Q: What does PET-OMAD-S (machine-learned potential) give for TaNb2MoAs8 (Cm)?
A: The bulk modulus is 132 GPa.

Q: What does MACE-MPA-0 (machine-learned potential) give for Zr3Ru2WSi3 (Amm2)?
A: The bulk modulus is 191 GPa.

Q: What does MACE-MPA-0 (machine-learned potential) give for BaSrZrPbO₆ (#131)?
A: The bulk modulus is 128 GPa.

Task: estimate the PBE result for ordered LiTa₀.₅Nb₀.₅O₃ (#148).
Answer: bulk modulus 143 GPa